Simulation summary

1. clean (111) surface of copper, surface Cu atom (bonded to 9 Cu, and to Cl of the adsorbate; level with the adsorbate-free surface's top heavy atom; one of 4 alike) beside reacted Si(nPr)Cl3 (split into C3H7Cl2Si (on Cu) and Cl (on Cu)), at a coverage of 1.14/nm²: r2SCAN ΔSCF on r2SCAN+rVV10 geometries (remark: its lab check passed, but had no case like this; other products may be lower) Cu 2p3/2 binding energy (referenced to the Fermi level, calibrated to one measured line) 932.58 eV, Cu 2p3/2 binding energy shift relative to the substrate peak -0.23 eV, initial-state contribution to the Cu 2p3/2 core-level shift relative to the substrate peak -0.36 eV, Cu 2p3/2 final-state shift vs. the substrate line 0.13 eV
2. diffusion of the Sc vacancy along the coincidence interface of Al3Sc(111) with two sheets of graphene, 3:16 surface unit cell match, twist angle 30°, graphene strain 1.8% and 1.8%: rev-vdW-DF2 (remark: the same calculation in r2SCAN missed its lab check; an idealized interface) energy barrier to migration along [10-1] 1.65 eV, energy barrier to migration along [-12-1] 1.65 eV, migration barrier along the easiest direction, referenced to bulk -1.74 eV, migration barrier in the easiest direction minus the bulk's, plus the segregation energy -1.72 eV
3. the gas-phase ion-pair formation e⁻ + VCl3(SMe) → VCl2(SMe)⁺ (rearranged) + Cl⁻ + e⁻: ωB97M-V//ωB97X-D3(BJ) (remark: not checked against measurements) minimum energy thermochemically required for the reaction at 0 K 8.24 eV
4. gas-phase dissociative ionization e⁻ + Zn(OtBu)2 → Zn(OtBu)⁺ + OtBu + 2 e⁻: B2GP-PLYP-D3(BJ)//ωB97X-D3(BJ) (remark: not checked against measurements) minimum energy thermochemically required for the reaction at 0 K 11.76 eV
5. bare Ru(0001), HfCl4 adsorbed on a full inhibitor layer of trimethylamine (bound by NMe3 → C3H8N* + ½ H2; 3.2 per nm²), less one molecule per cell,, 1.57 nm² cell: transition-state theory on r2SCAN+rVV10 (remark: not checked against measurements; with estimated vibrations) Arrhenius parameter E_a of molecular desorption at 250 °C 2.42 eV, log10 of the pre-exponential factor for molecular desorption in s⁻¹ at 250 °C 17.6, log10 of the rate constant for non-dissociative desorption in s⁻¹ at 150 °C -11.3, log10 of the rate constant for non-dissociative desorption in s⁻¹ at 250 °C -5.8, log10 of the rate constant for non-dissociative desorption in s⁻¹ at 350 °C -2.0
6. the Si vacancy on Si/Ti-terminated Mn5Si3-type Ti5Si3(10-10), ideal cut, lowest-energy termination: DFT-PBEsol (remark: not checked against measurements; uses lower magnetic states in which it wasn't relaxed) E_f^eff at 300 °C (relative to stoichiometric bulk) 0.57 eV
7. CH2 on the bare (001) surface of TiSi2 in the C54 structure, adsorbed without dissociation, 0.64/nm²: rev-vdW-DF2 (remark: not checked against measurements; the thin slab distorts; the surface is metastable, as it has a lower form) adsorption energy (negative if bound) -4.66 eV
8. LuNiAl4 (space group Cmcm), r2SCAN structure, axes a < c < b: DFT-PBEsol ballistic-limit conductance per cross-sectional area, current crossing the (001) plane 0.489 ×10¹⁵ S/m², ballistic-limit conductance per cross-sectional area, current crossing the (100) plane 0.553 ×10¹⁵ S/m², ballistic-limit conductance per cross-sectional area, current crossing the (010) plane 0.292 ×10¹⁵ S/m², ballistic-limit conductance per cross-sectional area, current crossing the (110) plane 0.540 ×10¹⁵ S/m², ballistic-limit conductance per cross-sectional area, current crossing the (101) plane 0.546 ×10¹⁵ S/m², ballistic-limit conductance per cross-sectional area, current crossing the (011) plane 0.460 ×10¹⁵ S/m²